Calculated properties

Crystal  Symmetry  System  Functional  Remark  Result
potassium arsenide (K3As)  P63/mmc  -  HSE06  -  electronic permittivity 6.05; refractive index 2.46; birefringence 0.159; reflectance below the gap 0.178; electronic polarisability 21.8 Å³ per formula unit
NaBa3PdO6  R-3c  -  r2SCAN  -  rms displacement along one axis at 0 K (Na) 0.062 Å; rms displacement along one axis at 0 K (Ba) 0.036 Å; rms displacement along one axis at 0 K (Pd) 0.031 Å; rms displacement along one axis at 0 K (O) 0.060 Å
CaMoSbO6  C2/c  at 600 K  r²SCAN+U  -  frequency below which heat is carried in 100 nm grains (50%) 71 cm-1; frequency below which heat is carried in 100 nm grains (90%) 281 cm-1
Hf3O3N2  Cmcm  at 600 K  r2SCAN  -  cubic forces at classical thermal displacements percent of harmonic 17; four phonon percent of heat carrying phonons scattering 9; tunnelling percent of conductivity 7
HoB2C2  P4/mbm  -  HSE06  -  undoped Seebeck coefficient with scattering by density of states (300 K) -3 μV/K; undoped Seebeck coefficient with scattering by density of states (600 K) -3 μV/K; undoped Seebeck coefficient with scattering by density of states (900 K) -1 μV/K
molysite (ferric chloride)  R-3  -  r²SCAN+U+rVV10  -  rms displacement along one axis at 298 K (Fe) 0.125 Å; rms displacement along one axis at 298 K (Cl) 0.134 Å
BaCuScS3  Cmcm  -  r2SCAN  -  mean phonon frequency (Ba) 86 cm-1; mean phonon frequency (Cu) 127 cm-1; mean phonon frequency (Sc) 194 cm-1; mean phonon frequency (S) 236 cm-1
Sr2Ge3O8  C2/m  holes  r²SCAN + spin-orbit coupling  -  Seebeck coefficient at 900 K (doping 1e+18 per cm³) 840 μV/K; Seebeck coefficient at 900 K (doping 1e+19 per cm³) 641 μV/K; Seebeck coefficient at 900 K (doping 1e+20 per cm³) 443 μV/K; Seebeck coefficient at 900 K (doping 1e+21 per cm³) 243 μV/K
CdAlSbS  R3m  -  r²SCAN+rVV10  -  highest mode slope 7.5 cm-1/GPa; highest mode Gruneisen parameter 1.04; least Gruneisen parameter of modes from 50 cm-1 0.7; bulk modulus 58 GPa
MgTa2O6  Pmn21  at 600 K  r2SCAN  -  frequency below which heat is carried in 100 nm grains (50%) 84 cm-1; frequency below which heat is carried in 100 nm grains (90%) 213 cm-1
PZT 20/80 (Pb5ZrTi4O15)  Cmm2  -  r2SCAN  -  powder d 15.6 pm/V; largest d with pump and harmonic polarised alike 18.5 pm/V; Miller ratio 0.131 pm/V
AuAsS  Pca21  -  r²SCAN + spin-orbit coupling  The undoped crystal's own electrons and holes change the coefficient by 10 μV/K or more up to 10¹⁸ per cm³ at 600 K and up to 10¹⁹ at 900 K, and the second set's often at heavier doping and lower temperature too. Those values hang on the gap, and on giving electrons and holes the same relaxation time. r2SCAN usually makes a gap too narrow. HSE06 gives these bands a gap of 0.84 eV  undoped conductivity over relaxation time (c, 300 K) 0.00015 ×10¹⁸ per Ω m s; undoped conductivity over relaxation time (c, 600 K) 0.061 ×10¹⁸ per Ω m s; undoped conductivity over relaxation time (c, 900 K) 0.54 ×10¹⁸ per Ω m s
Cu2CdSnSe2S2  Fmm2  CB electrons  HSE06 + spin-orbit coupling  -  Seebeck coefficient at 900 K (doping 1e+18 per cm³) -374 μV/K; Seebeck coefficient at 900 K (doping 1e+19 per cm³) -200 μV/K; Seebeck coefficient at 900 K (doping 1e+20 per cm³) -82 μV/K
SrTiGe2O7  C2  at 300 K  r2SCAN  -  cubic forces at classical thermal displacements percent of harmonic 15; four phonon percent of heat carrying phonons scattering 12; tunnelling percent of conductivity 12
Pd2O2F3  C2/c  -  r2SCAN  -  formation energy -1.05 eV/atom
MoO(P2O7)  C2/m  -  r²SCAN+rVV10  without LO-TO splitting  highest zone-center phonon frequency 1301 cm-1
Y2(CN2)3  C2/m  electrons  HSE06 + spin-orbit coupling  -  highest power factor over relaxation time (300 K) 14 ×10¹⁰ W/(m K² s); highest power factor over relaxation time (600 K) 26 ×10¹⁰ W/(m K² s); highest power factor over relaxation time (900 K) 37 ×10¹⁰ W/(m K² s)
cubic sodium tetraselenophosphate  -  -  r2SCAN  signs depend on the cell's orientation  Pockels coefficient (r41) -3.73 pm/V
IrS4  P21/c  at 600 K  r²SCAN+rVV10  -  median speed (heat carriers along the best direction) 2.8 km/s; median lifetime (heat carriers along the best direction) 13 ps
MgH2P2O6·4H2O  P-1  -  r²SCAN and r²SCAN+rVV10  -  static dielectric constant 4.9
MgScGaO4  Imma  -  r2SCAN  -  mean on site force constant (Mg) 184 N/m; mean on site force constant (Sc) 299 N/m; mean on site force constant (Ga) 306 N/m; mean on site force constant (O) 217 N/m
alpha-bismuth arsenate  -  -  r2SCAN  -  rms displacement along one axis at 298 K (Bi) 0.094 Å; rms displacement along one axis at 298 K (As) 0.074 Å; rms displacement along one axis at 298 K (O) 0.105 Å
LiSrN  P42/mmc  at 600 K  r2SCAN  -  frequency below which heat is carried (50%) 85 cm-1; frequency below which heat is carried (90%) 301 cm-1
NaLi2AsO4  Pmn21  p-type carriers  HSE06 + spin-orbit coupling  The holes are so heavy that they may hop rather than move in bands, which the calculation assumes  Seebeck coefficient at 900 K (doping 1e+18 per cm³) 895 μV/K; Seebeck coefficient at 900 K (doping 1e+19 per cm³) 697 μV/K; Seebeck coefficient at 900 K (doping 1e+20 per cm³) 499 μV/K; Seebeck coefficient at 900 K (doping 1e+21 per cm³) 302 μV/K